Calculated properties

- rupture of the silicon–carbon bond of the low-k organosilicate model compound Si(OH)₂F-CH₃ by H₃PO₄ in an aqueous medium, 3 extra explicit H2O, [etchant] = 1 M, associative pathway: LC-ωPBE-D3(BJ)/SMD//B3LYP-D4 (remark: this method missed its lab check) Gibbs energy of the reactant complex relative to the separated reactants (25 °C) 17.2 kJ/mol, Gibbs energy of the first transition state relative to the separated reactants (Si-O forms, 25 °C) 50.3 kJ/mol, Gibbs energy of the intermediate relative to the separated reactants (adduct, 25 °C) 39.8 kJ/mol, Gibbs energy of the second transition state relative to the separated reactants (Si-C breaks and 2 H transfers, 25 °C) 164.7 kJ/mol, Gibbs energy of the product complex relative to the separated reactants (25 °C) -61.2 kJ/mol
- W(CH₃)₃F₃ + Al(CH₃)₃ → W(CH₃)₄F₂ + Al(CH₃)₂F TS (ligand exchange, gas phase), step 1 of the 2-step singlet mechanism: ωB97X-D3(BJ) W-F distance (bond that the reaction breaks) 2.03 Å, W-F Mayer bond order (bond that the reaction breaks) 0.50, Al-C distance (bond that the reaction breaks) 2.01 Å, Al-C Mayer bond order (bond that the reaction breaks) 0.83, W-C distance (bond that the reaction forms) 3.08 Å, W-C Mayer bond order (bond that the reaction forms) 0.28
- IrO₂ (iridium oxide) in P4₂/mnm, vacancy-assisted Mn migration, on the Ir sublattice, in a pair with one Ir vacancy: optB86b-vdW on r2SCAN geometries (remark: the same calculation in r2SCAN missed its lab check; a saddle isn't fully relaxed; a lower path may be missing) activation energy of diffusion at a fixed vacancy concentration 4.10 eV
- α-quartz SiO₂(10-10), vicinal silanol density 7.6 nm⁻², band of the umbrella of CH3 bonded to Si (3 modes per cell) at the reacting site after the step O-H* + SiMe3(NMe2) → O-SiMe3* + HNMe2, 1.3 nm² surface cell: rev-vdW-DF2 (remark: such values missed their lab check in r2SCAN+rVV10; the product may have lower forms) harmonic wavenumber (intensity-weighted mean) 1242 cm-1
- monoclinic hafnium oxide, vacancy–W defect pair (Vac_O–W_Hf), charge -1, spin 3/2, on the O site with 3 Hf at a mean 2.08 Å, about C1 symmetry, nucleus: O with 2 Hf at 2.03 to 2.13 Å and 1 W at 2.07 Å, 2.07 Å from the atom with the most spin: HSE isotropic ¹⁷O hyperfine coupling a 1.42 MHz, axial ¹⁷O hyperfine coupling b (A∥ = a + 2b) 2.17 MHz, quadrupole coupling eQVzz/h of ¹⁷O -2.31 MHz, field-gradient asymmetry η 0.54, net spin on the atom (in its Voronoi cell) 0.123 electrons, net p spin on the atom (in its PAW sphere) 0.033 electrons
- O diffusion along the Σ9 (111)/(-1-15)[1-10] asymmetric tilt grain boundary in fcc Cu: r²SCAN (remark: this method missed its lab check) segregation energy from its most stable site in bulk Cu (negative if bound) -0.83 eV
- hydroxylated alpha-phase Al₂O₃(1-102) carrying 4.1 on-top OH and 4.1 bridging OH per nm², etch step *Al + *OH + HF(g) + H2O(g) → *Al-F + H2O(g) + H2O(g) (HF turning OH into H2O, with H2O as the proton's relay), cell area 1.22 nm²: RPBE//r2SCAN+rVV10 (remark: not checked against measurements; a higher saddle may lie on the way; the barrier may be largely the molecule's release from another site; the saddle covers only a later part of the step) activation barrier (from the adsorbed state) 0.78 eV, transition-state energy (relative to the separated reactants) -0.77 eV, overall barrier (largest rise from any state to a later one, desorption included) 2.11 eV
- amorphous Ga-Zn mixed oxide with a molar Ga-to-Zn ratio of 2:1, O atom (bonded to 3 Ga at 1.84 to 1.90 Å), no defects, quench #8: LAK on r2SCAN geometries (remark: such values missed their lab check; a learned potential made the glass) quadrupole coupling C_Q of ¹⁷O 4.07 MHz
- surface reaction SiH₃CH₃* → SiH₂CH₃* + H* over PtSi(011), Si-terminated, axes b < a < c, with a preadsorbed Cl density of 6.3 per nm², supercell area of 1.58 nm²: rev-vdW-DF2 (remark: not checked against measurements; the surface itself rearranges) reaction energy (each species adsorbed separately) -0.06 eV
- amorphous In-Zn mixed oxide with a molar In-to-Zn ratio of 1:3, Zn atom (bonded to 4 O at 1.89 to 2.09 Å), no defects, quench #7: r2SCAN with semicore states (remark: such values missed their lab check; a learned potential made the glass) quadrupole coupling C_Q of ⁶⁷Zn 25.4 MHz
- amorphous 1:1:4 indium-gallium-zinc oxide, O atom (bonded to 1 In and 3 Zn; 3.77 Å from the defect) at an O vacancy (charge +2; the missing O was bonded to 2 In and 2 Zn; nearest metals Zn at 2.2 Å, Zn at 2.2 Å, Ga at 2.7 Å, In at 2.8 Å and In at 2.9 Å): HSE06 on r2SCAN geometries (remark: such values missed their lab check; a learned potential made the glass) quadrupole coupling C_Q of ¹⁷O 2.91 MHz
- a single Pt adatom on bare ZrN(100): r2SCAN+rVV10 (remark: the program warned about an electronic state) distance to the nearest N atom (at the easiest hop's saddle) 2.29 Å, height above the clean surface's outermost atom (at the easiest hop's saddle) 1.94 Å, Bader charge (at the easiest hop's saddle) -0.94 e, magnitude of its Hirshfeld spin moment (at the easiest hop's saddle) 0.34 μB
- thermally activated (plasma-free) ALD of Mo₅Si₃ on Mo₅Si₃(110) with Si termination, exposures in the order Mo(C₆H₆)₂, SiH₄, H₂, doses: 10 Pa for 2 s then 100 Pa for 10 s then 100 Pa for 10 s, with 5 s purges: a mean-field microkinetic model on optB88-vdW//rev-vdW-DF2 (worse than guessing on published processes) (remark: this model missed its lab check; the model has no sink for the precursor's carbon, so any that stays limits growth; self-limited growth, off the film's composition, with solid SiC favoured) net Mo growth per cycle (400 °C) 0.42 atoms/nm², net Si growth per cycle (400 °C) 0.85 atoms/nm²
- a regular Ge-Ge bond with added F near the interface of nitrided GeO2 on Ge(001), 1.1 Å into the Ge from interface 2: TASK (remark: one site in one model; a metastable level in HSE06; the same calculation in HSE06 missed its lab check) transition level above valence band of Ge (+1/0) 0.65 eV
- gas-phase oxidative addition Ir(EtCp)(CO) + Si2H6 → Ir(EtCp)(SiH3)2(CO): ωB97X-D3(BJ) Si-Si distance (broken bond, in the product) 3.04 Å, Si-Si Mayer bond order (broken bond, in the product) 0.12, Ir-Si distance (new bond in the product) 2.35 Å, Hirshfeld charge on the Ir in the product 0.04 e
- Ta₂N (ditantalum nitride) in P-31m, vacancy-assisted Bi migration, on the Ta sublattice, in a pair with one Ta vacancy: PBEsol on r2SCAN geometries (remark: not checked against measurements; activation energies built on it missed their lab check) migration barrier (within the (001) plane) 4.45 eV, upper bound on the migration barrier (in all three dimensions) 5.06 eV, top of the highest hop in which the guest moves (above the lowest guest-vacancy pair) 4.31 eV
- amorphous 1:4:1 indium-gallium-zinc oxide, O atom (of a hydroxyl; neighbours Zn at 1.90 Å (which has 4 O), Zn at 1.95 Å (4 O), Ga at 2.26 Å (5 O); H at 1.005 Å; 1.01 Å from the defect) at interstitial H (charge +1; as a hydroxyl; nearest metals Ga at 2.3 Å, Zn at 2.4 Å, Zn at 2.4 Å, Ga at 2.7 Å and Ga at 3.0 Å), broadened by 1 eV, energy scale aligned to the experimental peak of ZnO: r2SCAN with half a core hole (remark: not checked against measurements; a learned potential made the glass) peak cross-section of the O K-edge absorption (1st of 3 peaks) 0.77 Mb, peak cross-section of the O K-edge absorption (2nd of 3 peaks) 1.52 Mb, peak cross-section of the O K-edge absorption (3rd of 3 peaks) 0.58 Mb
- zinc blende gallium arsenide, vacancy–Si defect pair (Vac_As–Si_As), total magnetic moment 1 μB for q = -1 and 0 μB for q = -2, metastable configuration at q = -1: HISS (remark: one charge is never the lowest (negative U); the pair isn't bound at some charges; such values missed their lab check) vertical photoionization energy (electron release from charge -2) 1.18 eV, vertical emission energy if radiative (hole capture at charge -2) 0.54 eV
- reaction Si3H8* → SiH3SiHSiH3* + H* on Si-terminated MnP-type RhSi(011) (axes b < a < c) precovered with 4.4 PF3 per nm², supercell area of 1.58 nm²: optB88-vdW//rev-vdW-DF2 (remark: the same calculation in rev-vdW-DF2 missed its lab check on clean surfaces' barriers) energy of the transition state relative to the gas-phase reactant 0.04 eV
- Dy₂O₃ (dysprosium oxide) in Ia-3, interstitial Ag atom, chemical potentials referenced to the elemental phases: HSE (remark: a lower state may be missing; the guest's 4f shell is frozen; not checked against measurements) formation energy with Fermi level in mid gap 3.59 eV, most stable charge with Fermi level in mid gap 1 e, formation energy with Fermi level at valence band top (charge +3) -0.26 eV, formation energy with Fermi level at valence band top (charge +2) 0.07 eV, formation energy with Fermi level at valence band top (charge +1) 0.86 eV
- AlAs in F-43m, in hydrostatic tension: r²SCAN shortest Al-As distance (among the unstrained crystal's neighbours, at the highest stress) 2.85 Å, longest Al-As distance (among the unstrained crystal's neighbours, at the highest stress) 2.85 Å
- isolated Ni adatom on monolayer WS₂ under 3% biaxial tensile strain: r2SCAN+rVV10 distance to the nearest S atom (at the easiest hop's saddle) 2.03 Å, height above the clean surface's outermost atom (at the easiest hop's saddle) 0.98 Å, Bader charge (at the easiest hop's saddle) 0.37 e, magnitude of its Hirshfeld spin moment (at the easiest hop's saddle) 0.00 μB
- α-PbO₂-type TiO₂ supercell of 16 formula units with 2 Ti replaced by Y and another 1 by Mo, lowest-energy configuration found, zero stress, space group P1: r2SCAN+rVV10 (remark: not checked against measurements; the α-PbO2-type cell is partly reconstructed; the α-PbO2-type cell's phonons weren't tested) mean bond length of Y 2.259 Å, effective coordination number of Y 6.4, mean bond length of Ti 1.937 Å, effective coordination number of Ti 5.3, mean bond length of Mo 1.845 Å, effective coordination number of Mo 4.7
- magnesium zinc selenide MgZn₇Se₈ in F-43m, Nb on the Zn site, atomically ordered alloy, substitution at the 4b Wyckoff site, 4 neighbouring Se atoms, average site–Se distance 2.47 Å: HSE (remark: less sure for a partly filled d or f shell; the host's gap may be too narrow) transition level above valence band (+2/+1) 0.46 eV, transition level below conduction band (+2/+1) 2.03 eV, transition level above valence band (+1/0) 2.19 eV, transition level below conduction band (+1/0) 0.30 eV